First-principles data

Crystal, Case, Method, Remark, Result
clean (001)-oriented C54 TiSi2 surface, "F atom (bonded to Si and Ti of the surface; one of 2 alike) of reacted octafluorocyclobutane (split into F (on Ti), C4F5 (on Ti) and 2 × F (on Si and Ti)), adsorbate coverage of 0.64 per nm²", r2SCAN ΔSCF on r2SCAN+rVV10 geometries, "not checked against measurements; the thin slab distorts; the surface is metastable, as it has a lower form; other products may be lower", "F 1s BE shift (after adding the work function of the surface without adsorbates, reference: F attached to C in C4F8 vapor) -5.77 eV; F 1s XPS shift due to initial-state effects, relative to C-bound F in C4F8 vapor, after adding the work function of the surface without adsorbate -2.20 eV; final-state contribution to the F 1s core-level shift relative to F bonded to C in gas-phase C4F8, with the work function of the adsorbate-free surface added -3.57 eV"
clean (-111)-oriented monoclinic ZrO2 surface, "F atom (bonded to Zr of the surface; one of 2 alike) of reacted NF3 (split into NO (with O from the slab, with no bond to the surface) and 3 × F (on Zr)), adsorbate coverage of 0.75 per nm²", PBEsol ΔSCF on r2SCAN+rVV10 geometries, not checked against measurements; other products may be lower, ΔBE(F 1s) vs. F bonded to N in NF3(g) -5.40 eV
"hydroxylated α-cristobalite SiO2(101) (single silanols, 4.9 OH/nm²)", "F atom (in F4P; bonded to P; F-P 1.60 Å; one of 2 alike) of reacted PF5 (split into F4HOP (with OH from the slab, with no bond to the surface) and F (on Si)), adsorbate coverage of 0.61 per nm²", PBEsol ΔSCF on r2SCAN+rVV10 geometries, not checked against measurements; other products may be lower, F 1s binding energy shift relative to the average over inequivalent F atoms bonded to P in gas-phase PF5 -2.19 eV
bare Ru(0001), "F atom (in F5Mo; bonded to Mo, and to Ru of the surface; F-Mo 1.98 Å, F-surface Ru 2.17 Å; one of 2 alike) of the adsorbed product of the step MoF6 → MoF5* + F*, coverage 0.99 per nm²", RPBE ΔSCF on r2SCAN+rVV10 geometries, not checked against measurements; the product may have lower forms, "F 1s BE shift (after adding the work function of the surface without adsorbates, reference: F attached to Mo in MoF6 vapor) -3.95 eV"